{"formula": "BaMnO2", "sg": "Cmcm", "xc": "r2SCAN+rVV10", "total magnetic moment per atom [μB per atom]": 0.00}
{"formula": "Ca2Au2ZnAs", "sg": "Pmc21", "case": "no spin", "xc": "r2SCAN", "mean atomic volume [Å^3/atom]": 21.2}
{"formula": "orthorhombic LiFeF4", "sg": "Cmc21, No. 36", "xc": "r2SCAN+U", "mass density [g/cm^3]": 3.24}
{"formula": "orthorhombic potassium metatitanate (K2TiO3)", "sg": "Cmcm, No. 63", "xc": "r2SCAN", "r2SCAN high-frequency relative permittivity": 3.12}